Formula, Symmetry, Functional, Formation energy [eV per atom]
intermetallic CaCoSn, P4/nmm, PBEsol, -0.35